First-principles data

Crystal, Space group, System, Method, Strain-induced change in total energy [meV atom⁻¹], avg. in-plane stress (+ = tension) [GPa]
RhNi₄, "I4/mmm, No. 139", "(001) biaxial strain, ε = +1%", SevenNet-l3i5 (machine-learned potential), 0.880, 1.148